Computed values

CuAg7 (space group C2/m)
functional: GFN1-xTB (tight binding)
ΔE relative to P4/mmm: 5.13 meV per atom